Within PBE+D3, the rhombohedral AuInTe2(11-20) surface (#160) (9.1 Å thick film) is found to have a CBM depth below vacuum of 4.2 eV.
A sheet of Bi2InSbTe6 was studied in DFT-PBEsol (remark: doubtful), where its CBM depth below vacuum equals 4.9 eV.
Within DFT-r2SCAN, the ScAlO3 perovskite(001) surface (#62) (7.5 Å thick film) is found to have a CBM depth below vacuum of 2.6 eV.
Within HSE06@PBE, a 2D form of monoclinic Bi3SbTe6 (#8) (2 monolayers) is found to have a CBM depth below vacuum of 4.2 eV.